Computed values

crystal, case, functional, remark, bond distance of the new Ru-Si bond in the final state [Å]
"Si(100)-(2×1), with one OH and one H on each dimer, and every OH on the same side of the row", "reaction Si-H* + RuCp2 → Si-Ru(C5H5)* + CpH (with further changes of bonds; RuCp2 = bis(cyclopentadienyl)ruthenium), 1.18 nm² cell", r2SCAN+rVV10, other bonds change too, 2.36